formula, system, functional, remark, core-electron binding energy shift ΔCEBE of Zn 2p from the Zn mean in the defect-free film [eV]
amorphous InGaZnO4 quenched at 3 K/ps, "Zn atom (neighbours O at 1.90, 1.90, 2.04 and 2.13 Å; nearest metal Ga at 2.91 Å), pristine, quenched model 5", LAK ΔSCF on r²SCAN geometries, not checked against measurements; a learned potential made the glass, 0.10